Computed values

Crystal, System, Method, Remark, Initial-state Zn 1s binding-energy shift (relative to its element's mean in the defect-free film) [eV], Initial-state Zn 1s binding-energy shift (relative to the same atom without the defect) [eV]
a-InGaZnO4 model prepared by cooling at 270 K/ps, "Zn atom (with a share of the trapped electrons; neighbours O at 2.02, 2.05 and 2.08 Å; nearest metal Ga at 2.53 Å; 1.82 Å from the defect) at an O vacancy (charge 0; the missing O was bonded to 1 In, 1 Ga and 2 Zn; nearest metals Ga at 1.5 Å, Zn at 1.8 Å, In at 2.3 Å, Zn at 2.6 Å and Ga at 3.4 Å)", r²SCAN, not checked against measurements; a learned potential made the glass; the structure isn't a minimum in HSE06; includes a lasting rearrangement of the glass; with the core hole its sign may differ, 0.38, 0.48